Computed values

- glassy InGaZnO4, O atom (neighbours Ga at 1.82 Å (which has 4 O), Zn at 1.89 Å (3 O), In at 2.17 Å (6 O)), no defects, quench #3, broadening = 1 eV, energy calibrated to expt. ZnO peak: r2SCAN with a full core hole (remark: not checked against measurements; a learned potential made the glass) O K-edge absorption intensity at the top of peak 1 of 3 (as a cross section) 1.13 Mb, absolute height of the 2nd of 3 peaks in the oxygen K-edge absorption spectrum 0.95 Mb, O K-edge XANES peak cross-section (peak 3 of 3) 0.44 Mb
- alpha-quartz SiO2 (P3221), B on Si's site, charge +1, spin 1, about C2 symmetry, nucleus: Si with 4 O at 1.60 to 1.63 Å, 3.87 Å from the atom with the most spin, mean of 2 alike: HSE (remark: a lower, rearranged state exists; HSE06, which gave the structure, may spread the hole too far; the isotropic part lacks core polarization) eigenvalue of A(²⁹Si) closest to zero 0.88 MHz, ²⁹Si hyperfine parameter A_2 (principal values ordered by magnitude) 1.28 MHz, silicon-29 hyperfine interaction along the principal axis of strongest coupling 1.32 MHz